Computed values

Q: What does SevenNet-l3i5 (machine-learned potential) give for ScInO3 [R3c]?
A: The elastic stiffness c44 is 66.21 GPa.

Task: estimate the PET-OMAD-S (machine-learned potential) result for TiTa₂NbC₄ [R3m].
Answer: elastic stiffness c44 193.5 GPa

Q: What does PET-OMat-S (machine-learned potential) give for Na₂LiAgCl₄ [R-3m]?
A: The elastic stiffness c44 is 9.50 GPa and the max. Γ phonon freq. (computed cell) is 311.3 cm-1.

Q: What does BLYP+D3(BJ) give for BeSnAs2 [R3m] (remark: doubtful)?
A: The elastic stiffness c44 is 37.85 GPa, the ν_VRH is 0.304, the longitudinal wave velocity of the polycrystalline aggregate is 5.578 km/s, the transverse wave speed cT in a polycrystalline solid is 2.957 km/s and the Debye temperature ΘD from the average sound velocity is 350.5 K.